Computed values

Ag2Hg2In (space group P-3m1)
functional: r2SCAN meta-GGA
formation energy per atom: 0.04 eV/atom

CuAlP4 (space group P42/n)
functional: r2SCAN+rVV10
ρ: 3.16 g/cm3
E_coh per atom: 3.77 eV/atom
N(EF): 0.304 per eV per atom

KLaTi3Bi3Sb2 (space group C2/m)
functional: r2SCAN+rVV10, with faces that a learned potential relaxed and DFT didn't
energy of formation of a 5 nm nanocrystal based on surface slabs optimised with an ML potential instead of DFT: -0.539 eV/atom

orthorhombic SiSe (space group Pnma), spin polarisation off
functional: r2SCAN meta-GGA
cell volume per atom: 23.1 Å^3/atom